Q: What does DFT-r2SCAN give for AcFe2H6 (P6/mmm)?
A: The ΔE_f is -0.34 eV atom⁻¹.